Simulation summary

Crystal & Symmetry & System & Method & Remark & Result \\
\hline
CaZn2Al2 & P4/mmm & - & HSE06 & - & average DOS within approximately ±0.2 eV of the Fermi level 0.253 states/eV per atom; shear modulus (VRH average) 49.06 GPa; Hill Young's modulus EH 116.8 GPa; single-crystal elastic constant C11 140.2 GPa; single-crystal elastic constant C12 10.85 GPa; single-crystal elastic constant C13 38.95 GPa \\
tetragonal YZrC2 & #123 & on the lattice of YZrN2 & LDA & - & computed band gap 0.00 eV \\
tetragonal Mg4LaCd & #123 & - & HSE06 & without LO-TO splitting & ω_max(Γ) 226 cm^-1 \\
rhombohedral Al5N2P2As & #160 & - & LDA & - & volume per atom 16.1 A^3/atom \\